Simulation summary

| formula | space group | system | method | remark | result |
|---|---|---|---|---|---|
| a-In–Ga–Zn–O with cation ratio In:Ga:Zn = 1:3:2 | - | O atom (bonded to 2 In and 1 Ga; 3.29 Å from the defect) at an O vacancy (charge +2; the missing O was bonded to 1 In, 2 Ga and 1 Zn; nearest metals In at 2.0 Å, Ga at 2.3 Å, Zn at 2.4 Å, Ga at 2.4 Å and In at 2.7 Å) | DFT-r2SCAN | not checked against measurements; a learned potential made the glass; includes a lasting rearrangement of the glass; without the cell's charged background, about 0.2 eV higher per unit of positive charge; with the core hole its sign may differ | O 1s XPS binding energy shift (initial-state approximation) referenced to the mean of all O sites in the defect-free film -0.10 eV; initial-state O 1s core-level binding energy shift relative to the same atom in the defect-free structure 0.08 eV |
| ZB gallium arsenide | - | Ag<sub>Ga</sub>, net spin moment: 1 μB for charge -1, 0 μB for charge -2 | HISS + one-dimensional multiphonon theory with HSE06 coupling | from an extrapolated curve; other routes probably dominate; such values missed their lab check badly, and real capture can be far faster | direct non-radiative multiphonon capture cross-section for holes at 300 K, defect initially in charge state -2 8.9e-21 cm² |
| indium gallium oxide (amorphous, 1 In per 5 Ga) | - | O atom (neighbours Ga at 1.83 Å (which has 4 O), Ga at 1.92 Å (3 O), In at 2.14 Å (6 O); 3.02 Å from the defect) at an O vacancy holding one H (charge -1; as H on metal; the missing O was bonded to 1 In and 2 Ga; nearest metals Ga at 1.3 Å, Ga at 1.8 Å, In at 2.4 Å, Ga at 3.1 Å and Ga at 3.6 Å) | HSE06 ΔSCF on r2SCAN geometries | not checked against measurements; a learned potential made the glass; the structure isn't a minimum in HSE06; it may ionize in a larger cell; metals trap two of the electrons, and in HSE06 such forms are almost never as stable as charge +1; without the cell's charged background, about 0.2 eV higher per unit of positive charge | core-electron binding energy shift ΔCEBE of O 1s from the O mean in the defect-free film -1.10 eV |
| hydrogenated amorphous silicon, with 10% H (modelled as H12Si108) | - | reaction Si-H + H2S → Si-SH + H2 of one molecule with one Si-H bond, at one 1.5 Å bond picked as typical, with the attacked Si bonded to 1 H and 3 Si, and the leaving H to 1 Si | transition-state theory on r2SCAN+rVV10 | not checked against measurements; a learned potential made the glass; other bonds change too; may be several orders of magnitude too high; includes the molecule's move from another atom, where it may react more easily; no tunnelling or back reaction | log10 rate coefficient (s⁻¹, molecule already at the bond, 25 °C) -23.7 |
| clean surface of Al<sub>2</sub>O<sub>3</sub> in the amorphous phase | - | F atom (bonded to W; one of 4 alike) of intact adsorbed WF6, at a coverage of 0.90/nm² | r2SCAN ΔSCF on r2SCAN+rVV10 geometries | its lab check passed, but had no case like this; one small patch, and a learned potential made the glass; partly dissociated, with a bond stretched by over 18%; at best metastable, as a reacted form is lower; less sure, as electrons probably drifted into a level that the hole pulls down | F 1s core-level binding energy (CLBE, from the surface's pre-adsorption vacuum level, aligned to one measured peak) 691.71 eV |
| InP | F-43m | ordered alloy with Cd on 1 of 8 In sites, neutral In7CdP8 cell of symmetry F-43m, in shear on (111) along [11-2], other stresses relaxed | DFT-r2SCAN | - | true (Cauchy) shear stress when sheared by 21% 3.19 GPa; true (Cauchy) shear stress when sheared by 24.5% 3.51 GPa; true (Cauchy) shear stress when sheared by 28% 3.78 GPa; true (Cauchy) shear stress when sheared by 31.5% 4.01 GPa; true (Cauchy) shear stress when sheared by 35% 4.18 GPa; true (Cauchy) shear stress when sheared by 38.5% 4.32 GPa |
| β-Ga2O3 | C2/m | C on O's site next to Cl on O's site, charge 0, spin 1/2, on the O site with 3 Ga at a mean 1.91 Å and the O site with 4 Ga at a mean 2.01 Å, about Cs symmetry, nucleus: O with 4 Ga at 1.86 to 2.14 Å, 2.79 Å from the atom with the most spin, mean of 2 alike | DFT-HSE06 | this charge is never the stable one | local p-channel spin population (PAW-sphere projection) 0.025 electrons |
| rearranged β-Si<sub>3</sub>N<sub>4</sub>(0001) surface, initially clean, in which 3 O take the place of 2 N at 1.3 locations per nm² | - | 1.50 nm² surface cell | r2SCAN+rVV10 | a rebuilt layer, which a real surface needn't reach | broken backbonds per supercell 8 |
| surface reaction SiH<sub>3</sub>N(CH<sub>3</sub>)<sub>2</sub>_ads → N(CH<sub>3</sub>)<sub>2</sub>_ads + SiH<sub>3</sub>_ads at the Si/Ti-terminated (0001) surface of Ti<sub>5</sub>Si<sub>3</sub> | - | - | optB88-vdW//rev-vdW-DF2 | not checked against measurements; the program warned about an electronic state | reaction energy relative to isolated adsorbed species, without coadsorbate interactions -0.41 eV |
| baddeleyite-type hafnium oxide | - | Si<sub>Hf</sub>-Sr<sub>Hf</sub> complex, charge -1, spin 1/2, about C1 symmetry, nucleus: O with 1 O at 2.08 Å and 3 Hf at 2.10 to 2.16 Å, with the most spin | r2SCAN on HSE06 geometries | this charge is never the stable one; in a test radical the isotropic part was over 25% off the all-electron value | Fermi contact hyperfine coupling a<sub>iso</sub> of ¹⁷O -102 MHz; anisotropic part b of the ¹⁷O hyperfine interaction (A∥ = a<sub>iso</sub> + 2b) -80.5 MHz |
| reaction Al(N(CH3)2)3* → Al(N(CH3)2)2* + N(CH3)2* on Al-terminated RuAl(100) precovered with 1.9 acac per nm² | - | 1.61 nm² cell, acac: acetylacetonate | harmonic transition-state theory on rev-vdW-DF2 | this method missed its lab check on clean surfaces' barriers; the barrier may be far too high, as the path may not begin at the reactant's lowest pose; the layer rearranges into a higher form than its reference, and a lower one may exist; may be too fast, as any rise to the separated fragments isn't counted | 200 °C forward rate constant, log10(k/s⁻¹) 2.6; 300 °C forward rate constant, log10(k/s⁻¹) 4.6; 400 °C forward rate constant, log10(k/s⁻¹) 6.0; log₁₀ of the reaction probability per gas-surface collision at 300 °C, without blocking by the layer 0.0 |
| Sr-doped tetragonal (P42/nmc) HfO<sub>2</sub> with Sr on 6.25% of cation sites and compensating vacancies on 3.12% of O sites | - | epitaxially strained to the (111) plane of the polar phase at -2% biaxial strain, in its own lowest-energy orientation, single Hf<sub>30</sub>Sr<sub>2</sub>O<sub>62</sub> SQS | HSE06 on r2SCAN+rVV10 geometries | the same calculation in r2SCAN+rVV10 missed its lab check; the tetragonal cell is distorted, and is tetragonal only on average | energy difference from the polar Pca2_1 film, E − E<sub>film</sub>(Pca2_1) -43.3 meV per formula unit |